compound  method  remark  0 K thermochemical threshold energy [eV]
process e⁻ + SnH2(OH) → SnH2⁻ + OH (DEA, gas phase)  PBE0-D3(BJ)//ωB97X-D3(BJ)  not checked against measurements  1.48
reaction ZnH(SiH3)(g) + e⁻ → Zn(SiH3)(g) + H⁻(g)  B2GP-PLYP-D3(BJ)//ωB97X-D3(BJ)  not checked against measurements  2.61